Simulation summary

(100) Cs₂RhF₄Cl₂ surface [I4/mmm, no. 139], t_film = 6.9 Å
functional: WC
largest on-site spin moment: 0.671 Bohr magnetons